La₂URu₂ (P4/mbm)
functional: DFT-r2SCAN
maximum local magnetic moment: 1.18 μB
saturation magnetic polarisation Js: 0.00 T
absolute DOS spin polarization at EF: 0.00 %
magnetic energy difference ΔE = E_other − EFM (lowest-energy other order): -15 meV per magnetic atom